{"formula": "cristobalite-type BAsO4", "case": "v_B", "xc": "HSE06", "remark": "further charges may be stable", "transition level above valence band (-1/-2) [eV]": 3.93, "transition level below conduction band (-1/-2) [eV]": 2.93, "transition level above valence band (-2/-3) [eV]": 4.47, "transition level below conduction band (-2/-3) [eV]": 2.39}
{"formula": "(10-11)-oriented hexagonal Laves phase ZrAl2 surface", "case": "a half-occupied layer of Al termination above 2 Al", "xc": "r2SCAN", "tensile surface stress averaged over directions [N/m]": 2.3}
{"formula": "CdZnSe2", "sg": "Cm", "case": "Se_Zn, at (0.75, 0, 0.24), Wyckoff 2a", "xc": "DD-RSH-CAM", "remark": "further charges may be stable", "transition level above valence band (+2/+1) [eV]": 0.34, "transition level below conduction band (+2/+1) [eV]": 2.05, "transition level above valence band (+1/0) [eV]": 0.78, "transition level below conduction band (+1/0) [eV]": 1.61, "transition level above valence band (0/-2) [eV]": 1.96, "transition level below conduction band (0/-2) [eV]": 0.43}
{"formula": "Ag2Cu(NO3)4", "sg": "P-1", "case": "neutral O vacancy, site 2i at 0.14 0.21 0.92, O-rich", "xc": "r2SCAN", "formation energy [eV]": 1.0}
{"formula": "Cd3SiO5", "sg": "P4/nmm", "case": "Al_Si, optimal growth conditions for forming the defect", "xc": "r2SCAN with HSE06 band edges", "remark": "further charges may be stable", "formation energy with Fermi level in mid gap [eV]": 1.38}
{"formula": "NiIrO4", "sg": "I41md", "xc": "r2SCAN", "nearest neighbours (Ni–O) [Å]": 1.88, "nearest neighbours (Ir–O) [Å]": 1.90}
{"formula": "La2RhN3", "sg": "Immm", "case": "(001) surface, ending in N over La", "xc": "r2SCAN", "work function [eV]": 3.0}
{"formula": "(1 0 1)-oriented CaRu2Ge2 surface", "sg": "I4/mmm", "case": "Ge termination above Ru", "xc": "r2SCAN", "outer atoms move out from slab middle (Ge) [Å]": 0.03}
{"formula": "(1 0 1)-oriented Ag2Cu2O3 surface", "sg": "I41/amd", "case": "2 O termination above AgCu3, from the bulk band edges", "xc": "HSE06", "ionization energy [eV]": 6.5}
{"formula": "HfSiO4", "sg": "I41/amd", "case": "Zr on Si's site", "xc": "DD-RSH-CAM", "emission width at 300 K (hole capture at charge -1) [eV]": 0.74}
{"formula": "Ba2In5P5", "sg": "Pnma", "case": "N_P, 4c position, (x, y, z) = (0.38, 0.25, 0.51), growth chemical potentials minimizing the defect's E_form", "xc": "r2SCAN+rVV10 with HSE06 band edges", "formation energy with Fermi level at valence band top (charge 0) [eV]": 1.83}
{"formula": "cubic ZnIn2S4", "sg": "Fd-3m", "case": "interstitial In", "xc": "r2SCAN with HSE06 band edges", "remark": "further charges may be stable", "emission width at 300 K (hole capture at charge +2) [eV]": 0.32}
{"formula": "Ba8Al10O5(BO3)12", "sg": "P-1", "case": "N_O, most favourable growth environment for this defect, position 2i, (x, y, z) = (0.2, 0.85, 0.33)", "xc": "r2SCAN with HSE06 band edges", "remark": "further charges may be stable", "formation energy with Fermi level at valence band top (charge 0) [eV]": 2.53, "formation energy with Fermi level at valence band top (charge -1) [eV]": 5.25}
{"formula": "Lu2WO6", "sg": "P212121", "case": "Sm_Lu, under growth conditions most conducive to the defect, on the 4a site at (0.04, 0.22, 0.87)", "xc": "r2SCAN with HSE06 band edges", "remark": "further charges may be stable", "formation energy with Fermi level at valence band top (charge 0) [eV]": 0.17}
{"formula": "Sr3Ga2O6", "sg": "I4/mmm", "case": "La_Sr, at (0, 0, 0), Wyckoff 2a", "xc": "r2SCAN with HSE06 band edges", "transition level above valence band (+1/0) [eV]": 2.83, "transition level below conduction band (+1/0) [eV]": 0.02}
{"formula": "(11-20)-oriented 6H-Ba3Cr2WO9 surface", "sg": "P63/mmc", "case": "2 O termination above O", "xc": "r2SCAN+U", "moment within spheres of topmost atoms (Cr) [μB]": 2.24}